{"formula": "delafossite CuGaO2", "sg": "R-3m", "case": "(01-12) surface, ending in O over CuGa, from the bulk band edges", "xc": "r2SCAN", "electron affinity χ [eV]": 3.78}
{"formula": "cubic cesium strontium fluoride", "sg": "Pm3̄m", "case": "(210) surface plane, outermost layer SrF₂, subsurface CsF, from the bulk band edges", "xc": "HSE06", "electron affinity χ [eV]": -0.33}
{"formula": "monoclinic Cu₂B₂SeS₃", "sg": "C2", "case": "(201̄) surface plane, outermost layer S, subsurface B, from the bulk band edges", "xc": "r2SCAN", "electron affinity χ [eV]": 3.73}
{"formula": "CaMo2O4", "sg": "Fd-3m", "case": "(311) surface, ending in 2 O (out of 3 O) over O, from the bulk band edges", "xc": "HSE06", "electron affinity χ [eV]": 1.05}